Calculated properties

* trigonal CrMo3C2N2 (11-20) surface (P3m1, No. 156), slab thickness = 7.0 Å: SevenNet-l3i5 (machine-learned potential) γ_surf 2.7 J/m^2